DFT results

According to r2SCAN+rVV10, a free-standing (101) film of 6 cation layers cut from tetragonal (P42/nmc) Hf0.5Zr0.5O2 (indexed on a 3.6 × 3.6 × 5.2 Å cell, Hf and Zr in alternate planes, bare, doped with 1 N for O and 1 F for O per 45 Å² cell, dopants in the middle layers) (remark: not checked against measurements; the doped film is only metastable) has an average number of cations coordinated to N of 4, a mean N bond distance of 2.120 angstrom, a mean Bader charge qB of nitrogen of -1.67 e, an average number of cations coordinated to F of 4, a mean F bond distance of 2.360 angstrom and a mean Bader charge qB of fluorine of -0.82 e.

At the RPBE on rescaled r2SCAN geometries level, cleavage through a sheet of Rh on Ir sites in the (111) plane of Ir (space group Fm-3m) (3.91 Rh per nm² or 1 per 4 primitive cells of the plane, neutral cell, cut between atomic planes 2.22 Å apart) (remark: not checked against measurements) shows a change in rigid work of separation per Rh atom relative to the pure crystal of -0.01 eV, a peak cohesive stress in unrelaxed cleavage, approximated by the stress at r2SCAN's peak-stress opening of 36.6 GPa and a relative shift of the maximum traction from the pure-crystal value, estimated at the opening of maximum traction in r2SCAN of -1.8 %.

At the RPBE on rescaled r2SCAN geometries level, carbon trapped by the nitrogen vacancy in AlTi2N (space group P6_3/mmc, no. 194) (C with 6 Ti neighbors, incl. vacancy formation, μ_C from diamond, μ_N from pure N) (remark: not checked against measurements) shows a dissolution energy neglecting zero-point vibrations of 1.18 eV.

According to r2SCAN+rVV10, the band of the antisymmetric deformation of CH3 bonded to N (mixed with the umbrella of CH3 bonded to N; the higher in wavenumber of 2 such; 2 modes per cell) at the reacting site before the step NMe2* → MeN=CH2* + H* (earlier: NMe2 is adsorbed alone) on pristine Ru(0001) (1.0 nm² per periodic cell) has a portion of the band attributable to the stated motion of 69 %.

At the LAK on r2SCAN geometries level, a Zn atom (bonded to 3 O; 3.69 Å from the defect) at an O vacancy (charge 0; the missing O was bonded to 3 In and 1 Zn; nearest metals In at 2.2 Å, In at 2.3 Å, Zn at 2.4 Å, Zn at 3.2 Å and Zn at 3.2 Å) in amorphous In-Ga-Zn oxide (In:Ga:Zn = 2:1:3) (remark: such values missed their lab check; a learned potential made the glass; it may ionize in a larger cell; includes a lasting rearrangement of the glass) shows a zinc-67 quadrupolar coupling C_Q of -18.8 MHz.

According to HSE06 at r2SCAN's lattice, a pair made of N substituting for O and Sr substituting for Zr in monoclinic zirconia (charge +3, at a 3-fold site of O, C1 symmetry, local vibrational mode: the 2nd highest of 2, an asymmetric O-N-O stretch) (remark: its lab check passed, but had no case like this) has an ω_harm of 1351 cm⁻¹.

According to HSE06 on r2SCAN geometries, an O atom (bonded to 4 In; 1.81 Å from the defect) at an O vacancy with one H 3.7 Å away (charge -1; as H on metal; the missing O was bonded to 4 In; the metals nearest to the vacant site are Ga at 1.7 Å, In at 1.7 Å, In at 1.8 Å, In at 3.2 Å and Zn at 3.6 Å) in non-crystalline In–Ga–Zn oxide with [In]:[Ga]:[Zn] = 4:1:1 (remark: such values missed their lab check; a learned potential made the glass; it may ionize in a larger cell; metals trap two of the electrons, and in HSE06 such forms are almost never as stable as charge +1) has a ¹⁷O quadrupole coupling constant (C_Q) of -3.22 MHz.

According to DFT-r2SCAN, wurtzite-structure AlN containing 4.17 at.% boron and 4.17 at.% lanthanum relative to total cations (stress-free, single Al44B2La2N48 special quasirandom structure, collective polarization reversal through the hexagonal-BN-like intermediate) (remark: the same calculation in r2SCAN+rVV10 missed its lab check; real films switch at far lower fields) has an intrinsic switching field from the maximum slope of the energy path, forward of 35.8 MV/cm and an intrinsic coercive field for backward switching, from the steepest slope of the energy path of 38.2 MV/cm.

At the ωB97X-D3(BJ) level, gaseous Al(C2H5)(OH)2 shows an electric dipole magnitude of 1.42 D.

At the r2SCAN+rVV10 level, a Si atom (in C8H24GeO2SbSi2; bonded to 3 C and Sb; one of 2 alike) of the adsorbed product of the step O-Ge(OMe)3* + Sb(SiMe3)3 → O-Ge(OMe)2(Sb(SiMe3)2)* + SiMe3(OMe) (earlier: Ge(OMe)4 binds at O-H and loses OMe as MeOH) on α-cristobalite SiO2(101) with 4.9 Q³ silanols/nm² (adsorbed at a surface density of 0.61 × 10¹⁴ per cm²) (remark: the product may have lower forms) shows a smallest bond length d(Si–C) of 1.86 angstrom, a longest Si–C bond of 1.87 angstrom, a bonded Si–Sb distance of 2.61 angstrom and a vertical distance above the highest heavy atom of the adsorbate-free surface of 2.4 angstrom.

At the rev-vdW-DF2//r2SCAN+rVV10 level, the etch step *TaO + *Cl → TaOCl(g) (the Ta is an adatom, and takes Cl from the terrace) on Ta(110) + 0.8 Cl nm⁻² (terrace) (1.23 nm² slab cell) (remark: not checked against measurements; its electronic state is in doubt; the open-shell product is less sure) shows an energy of reaction with the products at infinite separation of 5.86 eV and a ΔE_des of the gaseous product of 5.84 eV.

At the DFT-r2SCAN level, an In atom (bonded to 5 O; 3.16 Å from the defect) at interstitial H (charge +1; as a hydroxyl; nearest metals Ga at 2.4 Å, In at 2.6 Å, Zn at 2.9 Å, In at 3.1 Å and In at 3.2 Å) in non-crystalline In–Ga–Zn oxide with [In]:[Ga]:[Zn] = 5:1:6 (remark: such values missed their lab check, which had only other elements; a learned potential made the glass) shows a C_Q (e²qQ/h) of ¹¹⁵In of 302 MHz and an EFG asymmetry parameter η of 0.78.

According to r2SCAN ΔSCF on r2SCAN+rVV10 geometries, a surface Hf atom (bonded to 5 O and 2 F, and to F of the adsorbate; 1.3 Å below the adsorbate-free surface's top heavy atom) beside reacted NF3 (split into NO (with O from the slab, with no bond to the surface) and 3 × F (on Hf)) on fluorinated monoclinic HfO2(001), with 7.6 bridging F per nm² (coverage 0.95 per nm²) (remark: its lab check passed, but had no case like this; one of several forms of this termination; the surface is metastable, as it has a lower form; other products may be lower; less sure for a transition metal in a compound) has a Hf 4f7/2 BE shift from the substrate signal of 0.48 eV, a Hf 4f7/2 core-level shift excluding final-state screening, relative to the same line of the substrate of 0.22 eV and a final-state (screening) contribution to the Hf 4f7/2 binding energy shift from the substrate line of 0.26 eV.

At the HSE06-D3(BJ)//r2SCAN+rVV10 level, the reaction O-InMe2* + O3 → O-InMe(CH2-OOOH)* (oxidant's insertion; following O-H* + InMe3 → O-InMe2* + CH4; the grafted In is bonded to one O and one OH of the surface) on bixbyite-structure In2O3(111) surface hydroxylated with 3.4 bridge-bonded OH per nm² (in-plane supercell area 1.78 nm²) (remark: not checked against measurements) shows an E_ads of the unreacted molecule (negative = bound) of -0.65 eV, a ΔE_rxn from the separated reactants to the product of -2.39 eV and a product energy referenced to the separated reactants, at the energetically preferred site found of -2.43 eV.

According to HISS, interstitial C next to interstitial H in 4H-SiC (space group P63mc) (net spin 0 μB at charge +1 and 1 μB at charge 0) (remark: such values missed their lab check) has an emission linewidth at 0 K for electron capture by the +1 charge state of 0.52 eV and an emission linewidth at 0 K for hole capture by the 0 charge state of 0.50 eV.

According to r2SCAN+rVV10, an α-In2Se3-type monolayer of AlInS2Se (S-Al-Se-In-S from the bottom) (the polar form is the one with its fourfold metal below, uniform polarization reversal at fixed lattice, starting with the fourfold metal below and sixfold above, s is the path length over all atoms) (remark: not checked against measurements) has a middle anion height relative to the mean metal height, up positive, at s = 0.36 Å of 0.24 angstrom, a middle anion height relative to the mean metal height, up positive, at s = 0.72 Å of 0.21 angstrom, a middle anion height relative to the mean metal height, up positive, at s = 1.09 Å of 0.17 angstrom, a middle anion height relative to the mean metal height, up positive, at s = 1.45 Å of 0.10 angstrom, a middle anion height relative to the mean metal height, up positive, at s = 1.81 Å of 0.03 angstrom and a middle anion height relative to the mean metal height, up positive, at s = 2.19 Å of -0.06 angstrom.